{"compound": "Bi3SbS2Te4", "space_group": "R3m", "method": "rev-vdW-DF2", "heat of formation [eV atom⁻¹]": -0.27}
{"compound": "LaPtAs", "space_group": "No. 109", "method": "PBEsol", "heat of formation [eV atom⁻¹]": -1.28}
{"compound": "In3Al2As2Sb3", "space_group": "No. 160", "method": "LDA", "remark": "doubtful: it includes the strain energy of another functional's geometry", "heat of formation [eV atom⁻¹]": -0.16}
{"compound": "CuCr5Se8", "space_group": "No. 216", "method": "PET-OMat-S (machine-learned potential)", "heat of formation [eV atom⁻¹]": -0.47}
{"compound": "TiNbW2Al12", "space_group": "No. 47", "method": "PET-OMAD-S (machine-learned potential)", "heat of formation [eV atom⁻¹]": -0.28}
{"compound": "Mn3Fe7Co2Pd2", "space_group": "No. 99", "method": "SevenNet-l3i5 (machine-learned potential)", "heat of formation [eV atom⁻¹]": -0.07}
{"compound": "Li2Al2SeTe3", "space_group": "No. 5", "method": "PBEsol+D3", "remark": "doubtful: it includes the strain energy of another functional's geometry", "heat of formation [eV atom⁻¹]": -0.75}
{"compound": "GdInS2", "space_group": "No. 166", "method": "HSE06", "remark": "doubtful: it includes the strain energy of another functional's geometry", "heat of formation [eV atom⁻¹]": -1.49}
{"compound": "C20H28O4", "space_group": "No. 2", "method": "TM", "remark": "doubtful: it includes the strain energy of another functional's geometry", "heat of formation [eV atom⁻¹]": -0.20}
{"compound": "Li2ZnGeS4", "space_group": "No. 40", "method": "BEEF-vdW", "remark": "doubtful: it includes the strain energy of another functional's geometry", "heat of formation [eV atom⁻¹]": -0.97}
{"compound": "Cu2CoGaSe4", "space_group": "No. 121", "method": "MACE-MPA-0 (machine-learned potential)", "heat of formation [eV atom⁻¹]": -0.31}
{"compound": "SnAu", "space_group": "No. 221", "method": "PET-OMat-S (machine-learned potential)", "heat of formation [eV atom⁻¹]": -0.08, "experiment": "SnAu (hexagonal, P63/mmc): formation enthalpy = -30.5 kJ/mol (298 K)"}
{"compound": "WPt7", "space_group": "I4/mmm", "method": "vdW-DF3-opt1", "heat of formation [eV atom⁻¹]": -0.16}
{"compound": "W3S2Se2Te2", "space_group": "No. 156", "system": "4% unlike-species pairs, P3m1 ordering", "method": "r2SCAN+D3(BJ)", "heat of formation [eV atom⁻¹]": -0.49}
{"compound": "Ni5GeS2", "space_group": "No. 139", "method": "MACE-MPA-0 (machine-learned potential)", "remark": "doubtful: it includes the strain energy of another functional's geometry", "heat of formation [eV atom⁻¹]": -0.35}
{"compound": "TaMnSe5", "space_group": "P21/m", "method": "BEEF-vdW", "remark": "not the ground state; doubtful: it includes the strain energy of another functional's geometry", "heat of formation [eV atom⁻¹]": -0.52}
{"compound": "Fe5In2Si", "space_group": "No. 69", "method": "PET-OMat-S (machine-learned potential)", "remark": "not the ground state", "heat of formation [eV atom⁻¹]": 0.05}
{"compound": "Hg2PbS3", "space_group": "No. 164", "method": "SCAN", "remark": "doubtful: it includes the strain energy of another functional's geometry", "heat of formation [eV atom⁻¹]": -0.20}
{"compound": "NaLi3O4", "space_group": "No. 1", "system": "ordered P1 structure", "method": "RPA@r2SCAN", "remark": "doubtful: it includes the strain energy of another functional's geometry", "heat of formation [eV atom⁻¹]": -1.47}
{"compound": "PtNb2Te6", "space_group": "No. 12", "method": "MS-B86bl", "remark": "doubtful: it includes the strain energy of another functional's geometry", "heat of formation [eV atom⁻¹]": -0.44}
{"compound": "Cd2HgS3", "space_group": "No. 44", "method": "MACE-MPA-0 (machine-learned potential)", "heat of formation [eV atom⁻¹]": -0.47}
{"compound": "Mn2Co3Zn", "space_group": "No. 164", "method": "SevenNet-0 (machine-learned potential)", "heat of formation [eV atom⁻¹]": -0.07}
{"compound": "LaPtNi3Pd", "space_group": "No. 74", "method": "SevenNet-0 (machine-learned potential)", "heat of formation [eV atom⁻¹]": -0.46}
{"compound": "FeGaAl", "space_group": "I4mm", "method": "r2SCAN", "heat of formation [eV atom⁻¹]": -0.11}
{"compound": "Ca2ZrSnPN3", "space_group": "Pm", "method": "MS-PBEl", "remark": "doubtful: it includes the strain energy of another functional's geometry", "heat of formation [eV atom⁻¹]": -0.70}
{"compound": "In2BP2As", "space_group": "No. 8", "method": "MACE-MPA-0 (machine-learned potential)", "heat of formation [eV atom⁻¹]": 0.00}
{"compound": "FeB-type HfSi", "method": "r2SCAN", "heat of formation [eV atom⁻¹]": -0.85, "experiment": "formation enthalpy = -142.26 kJ/mol"}
{"compound": "TiTa4Re5", "space_group": "No. 123", "method": "PET-OMat-S (machine-learned potential)", "heat of formation [eV atom⁻¹]": -0.44}
{"compound": "Fe3Ir5", "space_group": "No. 10", "method": "HSE06", "remark": "doubtful: it includes the strain energy of another functional's geometry", "heat of formation [eV atom⁻¹]": -0.14}
{"compound": "MgCd2ZnTe4", "space_group": "R3m", "method": "PBEsol", "heat of formation [eV atom⁻¹]": -0.48}
{"compound": "Mo3VSe3Te5", "space_group": "P3m1", "method": "MS1", "remark": "doubtful: it includes the strain energy of another functional's geometry", "heat of formation [eV atom⁻¹]": -0.42}
{"compound": "La3GeS2", "space_group": "No. 15", "method": "PBEsol", "heat of formation [eV atom⁻¹]": -1.79}